When germanium disulfide (GeS₂) (space group P2₁/c) is calculated with HSE06+D3, the average distance between S and its 2 nearest neighbours is 2.219 Å.